Simulation summary

1. AgAlTe2 (I-42d), temperature: 300: r2SCAN+rVV10 r2SCAN-BTE phonon thermal conductivity at room temperature, maximised over all directions 1.54 W/m-K, κ_L (avg., isotopically pure, 300 K, r2SCAN-BTE) 1.51 W/m-K, 4ph scattering rate Γ_4ph normalised by the total rate for heat-carrying modes at room temperature (BTE with r2SCAN force constants) 26.5 %, κ-weighted median phonon MFP (r2SCAN, BTE, 300 K) 42.9 nm, BTE-calculated LTC along the a axis at room temperature using r2SCAN 1.54 W/m-K, κ_L along b at room temperature (r2SCAN, phonon BTE) 1.54 W/m-K
2. Mg2Hf2OHF13 (P1): r2SCAN+rVV10 D_calc 4.41 g/cm^3, ΔE vs. competing phases 158 meV per atom, E_coh per atom 5.19 eV atom⁻¹
3. NaLa2AuO6 (P21/c), element: Au: r2SCAN, harmonic RMS displacement of Au along one axis at 298 K (r2SCAN) 0.059 angstrom
4. NaCu3S2 (R-3m): DFT (r2SCAN) r2SCAN high-frequency relative permittivity 6.74
5. Sr14Ge11N6 (Pmmn): r2SCAN+rVV10 modulus of rigidity (G) 35 GPa, modulus of elasticity 86 GPa
6. Pt3Zn2Te (I4/mmm), spin-orbit: if heavy: the bands' velocities (r2SCAN, with PBEsol's spin-orbit correction) Drude plasma energy at the r2SCAN level, with any correction for the spin-orbit interaction 3.05 eV
7. SrNdGaGeO6 (P-1), wavelength: 248, thickness: 2000, diameter: 50, bias: 3, gap: G0W0, bands: semilocal: a photodiode's simulation (drift-diffusion, with G0W0's gap and AMSET on r2SCAN's bands) PD bandwidth 1.14 GHz, quantum efficiency η at λ = 248 nm 13 %, efficiency-bandwidth product 0.15 GHz, J_sat 477.5 A/cm²
8. Hg2W3MoSe8 (P-3m1), temperature: 600, bands: hse06, carriers: electrons, doping: 19: phonons at Γ and the response to a field (r2SCAN+rVV10) static dielectric constant used in AMSET 13.8, effective polar phonon energy 20 meV
9. Cd2InSn (P4/mmm): DFT (r2SCAN) net magnetic moment μ 0.0 μB/atom
10. V2O5 (Cc), temperature: 900, bands: hse06, carriers: electrons, doping: 19: phonons at Γ and the response to a field (r2SCAN+rVV10) static dielectric constant used in AMSET 26.7, effective polar phonon energy 82 meV
11. AcCdPO (R-3m): DFT (r2SCAN) BTE-calculated LTC along the a axis at room temperature using r2SCAN 6.92 W/m-K, κ_L along b at room temperature (r2SCAN, phonon BTE) 6.92 W/m-K, lattice contribution to the c-axis thermal conductivity at room temperature from Boltzmann transport theory at the r2SCAN level 4.28 W/m-K, κ-weighted median phonon MFP (r2SCAN, BTE, 300 K) 84.8 nm, κ_L (avg., isotopically pure, 300 K, r2SCAN-BTE) 6.11 W/m-K, 4ph scattering rate Γ_4ph normalised by the total rate for heat-carrying modes at room temperature (BTE with r2SCAN force constants) 8.1 %
12. BaHfV2O6 (Cmc21), temperature: 300: Boltzmann equation in PET-OMat, on a structure that the potential relaxed and DFT didn't coherence (tunnelling) conductivity normalised to total κ_L at room temperature (BTE, MLIP force constants) 10.55 %, fractional four-phonon scattering rate Γ_4/Γ_tot of heat-carrying phonons at room temperature from the Boltzmann transport equation (BTE) using an ML interatomic potential 6.4 %, cutoff MFP giving half of the total lattice thermal conductivity at room temperature by the BTE with a machine-learned force field 12.2 nm, κ_lat (a axis, 300 K, MLIP-BTE) 3.35 W/m-K, BTE-calculated LTC along the b axis at room temperature using a machine-learning force field (MLFF) 3.01 W/m-K, lattice thermal conductivity along [001] at room temperature obtained by solving the BTE with MLIP force constants 1.78 W/m-K
13. Ra3Ac(BO3)3 (R-3): hybrid DFT (HSE06) calculated smallest direct band-gap energy E_g,dir 5.43 eV, calculated band gap with SOC 5.37 eV
14. BaYAlTiO6 (Pc): DFT (r2SCAN) r2SCAN high-frequency relative permittivity 4.61
15. NiO (Fm-3m), temperature: 300: r2SCAN+U 4-phonon to total scattering rate ratio τ_4ph⁻¹/τ_tot⁻¹ for heat-carrying modes (phonon BTE, r2SCAN+U, 300 K) 9.0 %, phonon mean free path at 50% cumulative lattice thermal conductivity at room temperature (BTE, r2SCAN+U) 161.1 nm, r2SCAN+U isotope effect P = κ_pure/κ_nat − 1 on the lattice thermal conductivity at room temperature 4.0 %
16. Li2PdAg (Fm-3m), (3 3 1) surface: DFT (r2SCAN) γ_surf 0.9 J/m2
17. SiS2 (I-42d): DFT (r2SCAN) D_calc 1.15 g/cm^3, ΔE vs. competing phases 20 meV per atom, E_coh per atom 4.27 eV atom⁻¹; vs experiment: SiS2 (Ibam): cohesive energy 4.21 eV per atom (heats of formation); SiS2 (orthorhombic, Ibam): density 2.04 g/cm³
18. LiAl4O5(OH)3 (Cm): DFT (r2SCAN) formation energy from the elements -2.6 eV atom⁻¹
19. Ru2HfSi (Fm-3m), temperature: 900, bands: hse06, carriers: holes, doping: 19: AMSET without the carriers' screening of phonons (r2SCAN's bands fitted to HSE06's, with spin-orbit coupling) polar optical phonon (POP) fraction of intrinsic hole scattering at 900 K 86 %, inverse hole lifetime due to polar phonons in the impurity-free crystal at 900 K 49.3 per ps, σ (p = 10¹⁹ cm⁻³, 900 K, AMSET) 213 S/cm, AMSET-predicted Seebeck coefficient α at n_h = 10¹⁹ cm⁻³ and T = 900 K 310 μV K⁻¹
20. ordered Hf0.5Zr1.5O3S (Pcca): DFT (r2SCAN) net magnetic moment μ 0.0 μB/atom
21. Sc3Se4 (I4/mmm): DFT (r2SCAN) volume 23 Å³/atom
22. ZrMo6S8 (P-1): DFT (r2SCAN) net magnetic moment μ 0.0 μB/atom
23. SrAlSn (P-3m1): DFT (r2SCAN) bulk modulus 43 GPa
24. CdZnSn2GeTe3Se2 (P3m1): DFT (r2SCAN) bulk modulus 40 GPa